At the r2SCAN+U level, NiLaO3 (space group I4/mcm) shows a ratio of absorption cross-section to particle volume for a small sphere suspended in water at wavelengths of 400 to 700 nm of 17 μm²/μm³ and a ratio of absorption cross-section to particle volume for a small sphere suspended in water at wavelengths of 700 to 1350 nm of 18 μm²/μm³.
At the DFT (r2SCAN) level, InRhTm (space group P-62m) shows an E_form of -0.86 eV/atom.
At the r2SCAN+rVV10 level, NpKRb2S4 (space group P2/m) shows a largest local spin moment inside an integration sphere of 2.38 Bohr magnetons.
At the r2SCAN+U level, V2SrCs3F9 (space group P-3m1) shows an energy above the convex hull of 11 meV atom⁻¹ and a density ρ of 4.85 g/cm³.
According to hybrid DFT (HSE06), IrBaLi2Br8 (space group P2/m) has a calculated Eg of 0.82 eV.
At the DFT (r2SCAN) level, NaY(CO3)F2 (space group Pnma) shows an a-axis hole effective mass of 1.6 m_0.
According to DFT (r2SCAN), Ga2CuNi2 (space group P4/mbm) has an E_form of -0.23 eV/atom.
According to DFT (r2SCAN), BiRhLa (space group Pnma) has an interband contribution to ε2 at 0.5 eV of 28, an interband contribution to ε2 at 0.75 eV of 21, an interband contribution to ε2 at 1 eV of 15, an interband contribution to ε2 at 1.25 eV of 14, an interband contribution to ε2 at 1.5 eV of 15 and an interband contribution to ε2 at 2 eV of 13.